## substitutional nitrogen (N_O) near the interface in an amorphous HfO2-on-InGaZn4O7 stack, both layers amorphous, d = 1.7 Å from interface 2 into a-HfO2, local coordination 3 × Hf
TASK results
remark: one site in one model; one charge is only metastable; includes a wider rearrangement of the stack; not converged with the cell's size; the same calculation in HSE06 missed its lab check
E_t − E_v (+4/+3), a-InGaZn4O7: 2.48 eV

## F/Si0.5Ge0.5(100)-(2×1) at a coverage of one F on each dimer atom, etch step F2(g) → F (on a further Si) + F (on the site's own Si), with the surface's Ge-Si and Si-Ge parted (the first reaction of F2 near the Si-Si back bond of (*Ge)(*Si)SiF2; once the site has reacted with 1 F2), at a site with one Si that starts bonded to F at 1.59, F at 1.59, Si at 2.34 and Ge at 2.38 Å, 1.22 nm² cell
r2SCAN+rVV10 results
remark: one random arrangement of the alloy; the saddle may be that of another motion; so low a frequency is only rough
lower limit of the transition-state imaginary vibrational frequency: 65 cm^-1

## amorphous InZnO_x (In/Zn = 1/2), O atom (bonded to 2 In and 1 Zn; 3.11 Å from the defect) at an O vacancy holding one H (charge -1; as H on metal; the missing O was bonded to 4 Zn; nearest metals Zn at 1.7 Å, Zn at 1.7 Å, Zn at 1.9 Å, Zn at 2.3 Å and Zn at 3.2 Å)
DFT-r2SCAN results
remark: not checked against measurements; a learned potential made the glass; it may ionize in a larger cell; metals trap two of the electrons, and in HSE06 such forms are almost never as stable as charge +1; without the cell's charged background, about 0.2 eV higher per unit of positive charge; with the core hole its sign may differ
initial-state chemical shift of the O 1s binding energy from its mean in the defect-free film: -0.15 eV
initial-state O 1s core-level binding energy shift relative to the same atom in the defect-free structure: -0.06 eV

## perovskite-type PbTiO3, film, (111) orientation, 0% biaxial strain, space group No. 8 (Cm), pseudocubic axes a ≤ b ≤ c, monodomain, T = 0 K, strain clamped
r2SCAN+rVV10 with PBEsol's Born charges and ε∞ results
remark: this method missed its lab check; the cell is polar, so this may be a frozen ferroelectric's response
minimum eigenvalue of the total (electronic + ionic) dielectric tensor: 30.7
middle eigenvalue of ε_static: 282
ε_static (largest eigenvalue): 423

## AlN(0001) carrying 0.75 F per outermost Al atom, with 4.0 N/nm² each replaced by 3 F, in-plane supercell area: 1.00 nm2
r2SCAN+rVV10 results
remark: a rebuilt layer, which a real surface needn't reach; the polar slab has an unscreened field
vacuum-level shift ΔE_vac from the unmodified surface, with the slab-interior potential as reference: 0.40 eV

## NH2/NH-terminated β-Si3N4(0001) (6.0 NH2/nm², 6.0 NH/nm²), etch step (*N)2(*NH)Si(OH) + H2O(g) + H2O(g) → (*N)(*NH)Si(OH)2 + *NH + H2O(g) (H2O breaking the Si-N back bond (to *N), with a second H2O as the proton's relay), lateral cell size: 1.50 nm²
transition-state theory on r2SCAN+rVV10 results
remark: this method missed its lab check on barriers; a lower path may exist
log10 of the rate constant in s⁻¹ for reaction from the adsorbed state at 25 °C: -23.3
log10 of the rate constant in s⁻¹ for reaction from the adsorbed state at 250 °C: -8.4
log10 of the rate constant in s⁻¹ for reaction from the adsorbed state at 600 °C: -0.4

## gas-phase dissociative ionization e⁻ + VPhCl3 → VPhCl2 + Cl⁺ + 2 e⁻
B2GP-PLYP-D3(BJ)//ωB97X-D3(BJ) results
remark: not checked against measurements
thermochemical threshold E_th(0 K): 16.55 eV

## amorphous GaZnO_x (Ga/Zn = 2/1), Ga atom (neighbours O at 1.82, 1.85 and 1.88 Å; nearest metal Ga at 2.91 Å; 1.63 Å from the defect) with the most spin in its sphere at an O vacancy (charge +1; the missing O was bonded to 3 Ga; nearest metals Ga at 1.6 Å, Ga at 2.1 Å, Ga at 2.2 Å, Ga at 3.1 Å and Zn at 3.3 Å)
LAK on r2SCAN geometries results
remark: a learned potential made the glass; this form is never the stable one in HSE06
s-channel spin population in the atom's projector augmented-wave sphere: 0.115 electrons
on-site p spin magnetisation within the PAW radius: 0.120 electrons
net spin of d character in the atom's projector augmented-wave sphere: 0.003 electrons

## amorphous GaZnO_x (Ga/Zn = 1/1), O atom (bonded to 1 Ga and 2 Zn; 2.74 Å from the defect) at an O vacancy holding one H (charge +1; as H on metal; the missing O was bonded to 2 Ga and 1 Zn; nearest metals Ga at 1.6 Å, Ga at 2.0 Å, Zn at 2.5 Å, Zn at 3.1 Å and Zn at 3.3 Å)
DFT-r2SCAN results
remark: such values missed their lab check; a learned potential made the glass
¹⁷O quadrupolar coupling constant C_Q: 5.42 MHz
asymmetry parameter η of the electric field gradient tensor: 0.16

## alpha-cristobalite SiO2 (101) surface carrying 4.9 × 10¹⁴ single silanols/cm², band of the symmetric Hf-O stretch of O bonded to two Hf (mixed with the symmetric Hf-O stretch of OH bonded to two Hf; one mode per cell) at the reacting site after the step Hf-O-H* + HfCl4 → Hf-O-HfCl3* + HCl (earlier: HfCl4 binds at O-H and loses Cl as HCl, then H2O replaces the grafted group's Cl with OH, releasing HCl (three times)), slab model with a cell area of 1.6 nm²
rev-vdW-DF2 results
remark: the product may have lower forms
mean length of the bonds involved in the stretch: 1.963 Å

## pentatitanium trisilicide (P63/mcm), calcium diffusion by exchange with a vacancy, substitutional on the Ti site, paired with V_Ti
RPBE on r2SCAN geometries results
remark: not checked against measurements
vacancy–solute binding energy, positive for attraction: 0.12 eV

## BCl3 adsorbed on TiN(111), with a full layer of F in the places of the next N, coverage 1.08 per nm², intact
r2SCAN+rVV10 results
remark: an idealized termination
surface distortion energy: 0.00 eV
molecular deformation energy on adsorption: 0.00 eV
interaction term of the adsorption energy, with adsorbate and surface in their deformed geometries: -0.36 eV
non-local dispersion part of the adsorption energy: -0.28 eV
adsorption-induced change in zero-point energy: 0.01 eV
highest harmonic wavenumber of the adsorbate: 947 cm^-1